Formula & Space group & Case & Method & Result \\
\hline
VTi$_3$O$_8$ & C222 & ε$_{biax}$ = -2.25% in the (100) plane & r2SCAN & direction-averaged in-plane stress σ$_{ip}$ (positive for tension) -5.354 GPa \\
C$_6$H$_8$As$_8$S$_8$ & C2/m & P = 3 GPa & LDA & theoretical energy band gap 0.0 eV \\
Ga$_3$Co$_2$Zr$_3$ & P$\bar{6}$2m & - & PET-OMat-S (machine-learned potential) & elastic tensor component C$_{44}$ 81.34 GPa; Poisson's ratio ν$_H$ in the Hill approximation 0.284; longitudinal sound speed in the polycrystalline material 5.238 km/s; transverse sound velocity v$_t$ of the polycrystalline aggregate 2.875 km/s; elastic-constant Debye temperature T$_D$ 371.7 K \\
Fe5Zn & P4/mmm & - & PBEsol & V/N 11 A^3/atom \\